1. NiPd2O4 (Cmmm, No. 65): DFT-r2SCAN mean Pd–neighbor distance (6 nearest neighbors) 2.195 Å
2. MoPdSe4 (P21/c, No. 14): DFT-PBEsol mean Pd–neighbor distance (6 nearest neighbors) 2.583 Å, mean Mo–neighbor distance (6 nearest neighbors) 2.489 Å